| Crystal | Case | Theory | Remark | Core-level In 3d binding-energy shift (relative to its element's mean in the defect-free film) [eV] |
|---|---|---|---|---|
| reduced-density amorphous InGaZnO$_4$ (ρ = 5.53 g cm⁻³) | In atom (with a share of the trapped electrons; neighbours O at 2.06, 2.11 and 2.14 Å; nearest metal In at 2.87 Å; 2.76 Å from the defect) at an O vacancy (charge 0; the missing O was bonded to 3 In and 1 Ga; nearest metals In at 2.2 Å, Ga at 2.2 Å, In at 2.4 Å, In at 2.8 Å and In at 3.0 Å) | HSE06 ΔSCF on r2SCAN geometries | not checked against measurements; a learned potential made the glass | 0.03 |